First-principles data

When a (100)-oriented surface of In₄SbSe₃ (I4/mmm) (14.7 Å thick film) is calculated with r²SCAN-L, the workfunction is 4.2 eV.

We ran rev-vdW-DF2 on a (110)-oriented surface of V₃Mo (Cmcm) (9.8 Å thick film) and found that its workfunction is 4.0 eV.

When the (001) surface of ScAu3 (Pmmn) (14.9 Å film) is calculated with rSCAN, the workfunction is 4.5 eV.

When a (110)-oriented surface of TiTaNbIr (F-43m) (13.4 Å thick film) is calculated with r2SCAN, the workfunction is 4.4 eV.